First-principles data

formula  symmetry  system  functional  remark  result
bare rutile TiO2(110)  -  ordered monolayer of the thiol C4H10S (R-SH → RS* + H*, R = butyl, H* on a surface anion), 5.23 molecules per nm², 2 per cell  r2SCAN+rVV10 on rev-vdW-DF2 geometries  this kind of calculation missed its lab check; sensitive to the slab's thickness; such changes were mostly too negative; not every molecule is bonded to the surface; protons moved, so the layer isn't quite the equation's product  coating-induced vacuum level shift without band bending -0.91 eV
aqueous conversion of [BaF(OH)(H2O)7] (distorted tricapped trigonal prismatic, singlet) to [BaF(OH)(H2O)6] (square antiprismatic, singlet)  -  reaction balanced with liquid water  ωB97M-V/SMD//B3LYP-D4 with no outer waters  not checked against measurements  Gibbs energy change under standard-state conditions at 25 °C -17.2 kJ mol⁻¹
Cl_O in amorphous In-Ga-Zn-O (In:Ga:Zn = 2:2:1)  -  n-type limit (E_F at the CBM), chemical potentials set by ½Cl2 and ½O2, original first shell of the O site: Zn at 1.91 Å, In at 2.14, 2.18 and 2.25 Å  r2SCAN  a learned potential made the glass; not checked against measurements; one site in one model  E_f (q = +1) 1.73 eV
polar orthorhombic (Pca21) Hf0.5Zr0.5O2 with Sc on 6.25% of the cation sites, compensating vacancies on 1.56% of the O sites and uncompensated vacancies on 3.12% of the O sites  -  stress-free, one quasi-random Hf15Zr15Sc2O61 cell  LDA  not checked against measurements  isotropic aggregate bulk modulus, (K_V + K_R)/2 218 GPa; isotropic aggregate shear modulus, (G_V + G_R)/2 103 GPa
HF adsorbed on aminated monoclinic HfO2(001), with 3.8 bridging NH2 and 3.8 bridging OH per nm²  -  associative (non-dissociative) adsorption at 0.95 nm⁻²  RPA@PBEsol//r2SCAN+rVV10  not checked against measurements; the surface is metastable, as it has a lower form; at best metastable, as a reacted form is lower in r2SCAN+rVV10  adsorption energy E_ads (negative = exothermic) -0.28 eV
GaAs (gallium arsenide)  -  Ca dopant on a Ga site (Ca_Ga), μ_i = μ_i(pure element) for every species  HSE06  a lower state may be missing; not checked against measurements  E_form (E_F at midgap) 0.68 eV; most stable charge state with the Fermi level at midgap -1 e; E_form at the VBM (q = 0) 1.11 eV; E_form at the VBM (q = -1) 1.36 eV
HfO2:Mg (Pca2₁, 3.12% cation-site substitution, 1.56% of O sites vacant for charge balance)  -  film orientation (001), -2% biaxial strain, single quasi-random Hf31MgO63 supercell, lowest unconstrained path located for switching 32 formula units  r2SCAN+rVV10  -  average volume per cation in the transition-state structure 32.30 Å3; calculated VBM–CBM gap (at the transition state) 4.42 eV
InGaZnO4 with an amorphous structure  -  O atom (bonded to 3 Ga and 1 Zn at 1.86 to 2.17 Å), pristine, quenched model 7  r2SCAN with semicore states  such values missed their lab check; a learned potential made the glass; the sign means little, as η is near 1  oxygen-17 quadrupolar coupling C_Q 3.92 MHz
clean Ru(0001)  -  bis(cyclopentadienyl)dimethylhafnium adsorbed, 1.01 nm² of surface per supercell  optB88-vdW//r2SCAN+rVV10  not checked against measurements  molecular ΔE_ads (negative for binding) -1.49 eV
reaction SiCl* → Cl* + Si* on Si-terminated Mo5Si3(110)  -  -  rev-vdW-DF2  not checked against measurements  ΔE_rxn (species adsorbed separately) -0.14 eV
cubic IrAl  Pm-3m, cubic  free-standing 3.14 nm thick (100) film, thickness 21 atomic layers, two Al-terminated surfaces, T = 300 K, I ∥ [010]  PBEsol on rescaled r2SCAN geometries  not checked against measurements  ballistic conductance normalised to width 16.2 G₀/nm; Sharvin conductance per unit cross section G_Sh/A 0.401 ×10¹⁵ S/m²; per-area ballistic conductance ratio (G/A)/(G/A)_bulk 1.17; conductivity relative to bulk at the same constant relaxation time 0.961; majority-spin fraction of the ballistic conductance 54 %
isolated aluminum atom on a free-standing hexagonal BN monolayer with a single nitrogen vacancy  -  adsorption site on approach from below  r2SCAN+rVV10  this method missed its lab check  z coordinate relative to the sheet's mid-plane -1.87 Å